Calculated properties

Q: What does HSE06 give for orthorhombic Al1 Ga3 Ta4 (No. 25) (+1% [001] uniaxial strain)?
A: The computed energy band gap is 0.00 eV.

Q: What does LDA (VWN) give for orthorhombic Au2 Ga1 Mg2 (No. 71)?
A: The computed energy band gap is 0.00 eV.

Task: estimate the r²SCAN result for trigonal Br6 Mg1 Sb1 Tl1 (No. 149) (at 1 gigapascals).
Answer: computed energy band gap 2.80 eV

Task: estimate the r²SCAN result for trigonal C5 Ge3 Pb4 (No. 156).
Answer: computed energy band gap 0.00 eV

Q: What does rVV10 give for monoclinic C2H8CdI2N4Se2 (No. 14) (lattice fixed to that of C2H8CdI2N4S2)?
A: The computed energy band gap is 2.55 eV.

Task: estimate the PBEsol0 result for PbGe3Te4 (R3m) (at 2 GPa).
Answer: computed energy band gap 1.61 eV

Q: What does PBEsol+DMFT give for Zr6NiGa2 (P-62m)?
A: The computed energy band gap is 0.00 eV.

Task: estimate the HSE06 result for trigonal As2 Ga2 In1 P1 (No. 156) (-3% isotropic strain within the (0001) plane).
Answer: computed energy band gap 1.02 eV

Task: estimate the r²SCAN result for orthorhombic Co1 Ga4 Ir1 Sc2 (No. 38) (+1% isotropic strain within the (001) plane).
Answer: computed energy band gap 0.00 eV

Task: estimate the HISS result for triclinic C34H20F4O2 (No. 2) (at 1.5 gigapascals).
Answer: computed energy band gap 1.72 eV

Q: What does r²SCAN give for Ni3Sn-type Ti3In ((0001)-plane biaxial strain: +1%, cell clamped out of plane)?
A: The computed energy band gap is 0.00 eV.

Task: estimate the HISS result for B2 ScRh.
Answer: computed energy band gap 0.00 eV
As measured, ScRh (Pm-3m) has a band gap of 0 eV (CsCl type, a metal, no gap).